Simulation summary

Formula, Symmetry, Theory, Result
orthorhombic NiPt5, "Cmmm, orthorhombic", DFT (r2SCAN), density 19.46 g/cm3; E_compound − E_competing phases -3 meV atom⁻¹; cohesion energy 5.58 eV/atom; total density of states (TDOS) at E_F 1.03 per eV per atom
orthorhombic TaV3C, "Pnma, orthorhombic", DFT (PBEsol), density 9.65 g/cm3; E_compound − E_competing phases 32 meV atom⁻¹; total density of states (TDOS) at E_F 0.54 per eV per atom
triclinic Sr4ZrN4, "P-1, triclinic", r2SCAN+rVV10, density 4.71 g/cm3; E_compound − E_competing phases -44 meV atom⁻¹; cohesion energy 4.84 eV/atom
tetragonal Sr2Ca2Bi2S, "I4/mmm, tetragonal", r2SCAN+rVV10, density 5.00 g/cm3; E_compound − E_competing phases -4 meV atom⁻¹; cohesion energy 3.85 eV/atom